Calculated properties

ωB97X-D3(BJ) run on gaseous Ti(OMe)3(SMe)⁻, doublet, anion of: (methanethiolato)trimethoxotitanium finished: widest angle at titanium between Ti–O and Ti–S bonds = 106 °
r2SCAN run on a-In–Ga–Zn–O with cation ratio In:Ga:Zn = 2:2:1, interstitial H (charge 0; as H on metal; nearest metals Zn at 1.7 Å, Ga at 1.9 Å, In at 2.9 Å, Ga at 3.1 Å and In at 3.1 Å) (remark: not checked against measurements; a learned potential made the glass; the structure isn't a minimum in HSE06; this form is never the stable one in HSE06) finished: rms width of the whole ESR spectrum from In, Ga and H hyperfine coupling = 13.2 mT, root-mean-square width of the entire electron spin resonance spectrum arising from indium, gallium and hydrogen hyperfine interactions (neglecting the nucleus that broadens it most) = 6.7 mT, normalized participation ratio of the spin density (~170-atom cell) = 0.052
PBEsol run on polar orthorhombic (Pca21) Hf0.5Zr0.5O2 with uncompensated vacancies on 3.12% of the O sites, (111) film at +2% biaxial strain, one quasi-random Hf16Zr16O62 cell, single domain, axis 1 the long one and 3 along the polarization as counted from fluorite (remark: not checked against measurements) finished: e33 = -1.68 C m⁻², e31 = -2.03 C m⁻², e32 = -1.68 C m⁻², e15 = -0.35 C m⁻², e24 = 0.74 C m⁻²
CCSD(T)//ωB97X-D3(BJ) run on gaseous MgCl(OiPr), name: chloro(isopropoxo)magnesium (remark: not checked against measurements) finished: vertical ionization energy = 9.84 eV, adiabatic ionization energy = 9.31 eV, vertical electron affinity = 0.21 eV, adiabatic electron affinity = 0.73 eV, vertical detachment energy of the anion = 1.62 eV
r2SCAN run on the asymmetric 59° grain boundary (-9 3 4)/(7 -1 -16) in C11b MoSi2 finished: largest void radius, taken to atomic centers with no atomic radius subtracted = 2.21 Å
G0W0 from r2SCAN + r2SCAN relaxation energies run on diamond (C), substitutional Rh (remark: less sure for a partly filled d or f shell; the host's gap may be too narrow; not converged with the cell's size; not checked against measurements) finished: (0/1+) CTL above the VBM = 3.21 eV, (1-/0) CTL above the VBM = 4.67 eV
r2SCAN run on amorphous In-Zn oxide (In:Zn = 1:1), In atom (with a share of the trapped electrons; neighbours O at 2.11, 2.14, 2.26 and 2.46 Å; nearest metal In at 2.83 Å; 1.69 Å from the defect) at an O vacancy holding one H (charge -1; as H on metal; the missing O was bonded to 3 In and 1 Zn; nearest metals In at 1.7 Å, In at 2.3 Å, In at 2.5 Å, In at 2.5 Å and Zn at 3.5 Å) (remark: a learned potential made the glass; it may ionize in a larger cell; metals trap two of the electrons, and in HSE06 such forms are almost never as stable as charge +1) finished: change in s-orbital occupation in the atomic sphere relative to the same atom in the defect-free structure = 0.16
LDA run on wurtzite AlN co-doped with Zn (12.5% of cation sites) and Mo (4.17% of cation sites), zero external stress, random alloy modelled by one Al₄₀Zn₆Mo₂N₄₈ SQS (remark: not checked against measurements) finished: a-axis length = 3.122 Å, unit-cell edge c = 4.975 Å
r2SCAN run on polar orthorhombic (Pca21) ZrO2 with Cd on 9.38% of the cation sites and compensating vacancies on 4.69% of the O sites, stress-free, one quasi-random Zr29Cd3O61 cell (remark: the polar phase is strongly distorted; linear only in small fields) finished: mean static relative permittivity at constant strain = 31.2, static dielectric tensor component ε_11 at fixed strain, with 1 along the long axis a = 24.8, ε_22(0), electronic plus ionic, at fixed strain = 28.5, static dielectric constant along the polar c axis at fixed strain = 40.4
HSE06-D3(BJ)//r2SCAN+rVV10 with a CCSD(T) cluster correction run on single-silanol-terminated (101) surface of α-cristobalite SiO₂ with a hydroxyl density of 4.9 nm⁻², etch step (*O)3SiBr + HF(g) → (*O)2SiBrF + *OH (HF breaking the Si-O back bond), 1.63 nm² slab model (remark: not checked against measurements) finished: binding energy of the reactant to the surface (negative if bound) = -0.56 eV, energy change on forming the product from the separated reactants = 0.79 eV
HSE06 run on dangling bond of Si3≡C• type near the SiO₂ interface with both polar faces of 4H-SiC (model 4), 0.8 Å into the 4H-SiC from interface 2, the C face, (000-1), of 4H-SiC against SiO2, total charge 0, reaction: C• + H2 → C-H + H (remark: one path at one site in one model; this method missed its lab check) finished: activation energy of the forward reaction = 0.57 eV, E_TS − E_FS = 0.59 eV, ΔE_rxn = -0.02 eV
r2SCAN+rVV10 run on amorphous Si₄O₅N₂ network, one Kr atom, solute at rest in its lowest-energy site in one amorphous cell, centred 3.15 Å from the nearest atom of the solute-free host, minimum solute–host separation r(Kr–O) = 3.20 Å (remark: a learned potential made the glass) finished: krypton partial charge from Bader analysis = 0.02 e, maximum host-atom displacement = 0.05 Å, host strain energy = 0.01 eV